| formula | case | method | remark | log10 of the equilibrium fractional coverage by the intact molecule, ignoring reactions (250 °C) |
|---|---|---|---|---|
| amorphous SiO2 surface with an OH density of 4.1 nm⁻² | (1-ethyl-1,4-cyclohexadiene)(ethylbenzene)ruthenium adsorbed on a full inhibitor layer of (dimethylamino)trimethylsilane (bound by SiMe3(NMe2) + H* → SiC3H9* + C2H7N; 2.8 per nm²), surface cell area 1.45 nm², p = 10 Pa | transition-state theory on HSE06-D3(BJ)//r2SCAN+rVV10 | not checked against measurements; crowded by its periodic images; one patch of a glass that a learned potential made; the slab has a lower form; with estimated vibrations | -9.2 |
| amorphous Si3N4 with 4.3 NH2 and 4.3 NH per nm² | MoCl5 adsorbed, 1.16 nm² cell, gas at 10 Pa | transition-state theory on r2SCAN+rVV10 | not checked against measurements; includes a surface proton's move; one patch of a glass that a learned potential made; the slab has a lower form | 0.0 |
| clean (110) facet of W | HfCl4 adsorbed on a full inhibitor layer of butylphosphonic acid (bound by BuPO3H2 → PC4H10O3* + ½ H2; 5.4 per nm²), surface cell area 1.48 nm², p = 10 Pa | transition-state theory on rev-vdW-DF2//r2SCAN+rVV10 | not checked against measurements; the reference layer relaxed to a lower form; with estimated vibrations | -9.6 |
| clean (0001) facet of Ru | tricarbonyl(trimethylenemethane)ruthenium adsorbed on a full inhibitor layer of isopropanol (bound by iPrOH → C3H7O* + ½ H2; 3.8 per nm²), surface cell area 1.57 nm², p = 10 Pa | transition-state theory on r2SCAN+rVV10 | not checked against measurements; it binds more strongly between the inhibitors; with estimated vibrations | -9.7 |
| amorphous Ta2O5 surface with an OH density of 4.7 nm⁻² | HfCl4 adsorbed on a full inhibitor layer of aniline (bound by aniline + OH* → C6H6N* + H2O; 3.9 per nm²), less one molecule per cell,, surface cell area 1.27 nm², p = 10 Pa | transition-state theory on rev-vdW-DF2//r2SCAN+rVV10 | not checked against measurements; one patch of a glass that a learned potential made; the slab has a lower form; with estimated vibrations | -5.4 |
| amorphous HfO2 surface with an OH density of 6.7 nm⁻² | HCOOH adsorbed, surface cell area 1.19 nm², p = 10 Pa | transition-state theory on rev-vdW-DF2//r2SCAN+rVV10 | not checked against measurements; one patch of a glass that a learned potential made | -3.0 |
| clean (100) surface of TiN | W(CO)6 adsorbed, surface cell area 1.16 nm², p = 10 Pa | transition-state theory on rev-vdW-DF2//r2SCAN+rVV10 | not checked against measurements | -4.8 |
| bare Cu(111) | bis(hexafluoroacetylacetonato)copper adsorbed, 1.48 nm² cell, gas at 10 Pa | transition-state theory on rev-vdW-DF2//r2SCAN+rVV10 | this method missed its lab check on desorption; a lower, reacted state exists; the adsorbed molecule has a nearly broken bond | -0.3 |
| amorphous Al2O3 surface with an OH density of 7.2 nm⁻² | Mo(C6H6)2 adsorbed on a full inhibitor layer of aniline (bound by aniline + OH* → C6H6N* + H2O; 4.5 per nm²), less one molecule per cell,, surface cell area 1.11 nm², p = 10 Pa | transition-state theory on optB88-vdW//r2SCAN+rVV10 | not checked against measurements; a structure isn't fully relaxed; one patch of a glass that a learned potential made; the slab has a lower form; with estimated vibrations | -5.4 |
| clean (111) facet of Pt | tricarbonyl(trimethylenemethane)ruthenium adsorbed on a full inhibitor layer of butanethiol (bound by BuSH → C4H9S* + ½ H2; 5.4 per nm²), less one molecule per cell,, surface cell area 1.67 nm², p = 10 Pa | transition-state theory on r2SCAN+rVV10 | not checked against measurements; with estimated vibrations | -9.0 |